First-principles data

We ran PBE on Re₃S₂Br₅ (R3) and found that its calculated density is 4.92 g/cm^3, its energy above the convex hull of competing phases is -5 meV/atom and its cohesive energy per atom is 4.13 eV atom⁻¹.
We ran r2SCAN on the (013) surface of WMoB2 (Amm2) and found that its E_surf is 2.70 J/m².